DFT results

| Crystal | Symmetry | Theory | net spin moment [μB/atom] |
|---|---|---|---|
| tetragonal Ba3Ni2O6 | #139 | r²SCAN+U | 0.00 |
| orthorhombic CaCrSi2O6 | #61 | r²SCAN+U | 0.00 |
| monoclinic YMn4B4 | #13 | r²SCAN | 0.00 |
| Ra3Ti3O8 | P-1 | r²SCAN+U | 0.00 |
| La9MgIn2 | P4/mmm | r²SCAN | 0.06 |
| tetragonal Zr3NbPd12 | #123 | r²SCAN | 0.08 |
| tetragonal CaLa5 | #123 | r²SCAN | 0.00 |
| Cu(SeO2)2(AsF6)2 | C2 | r²SCAN | 0.05 |
| orthorhombic Sc2Mn3 | #64 | r²SCAN | 0.00 |
| rhombohedral Sr2CaPd7Pt2 | #166 | r²SCAN | 0.07 |
| monoclinic C10H16MnO9S | #4 | r²SCAN+rVV10 | 0.00 |
| monoclinic BaAmF5 | #15 | r²SCAN | 0.00 |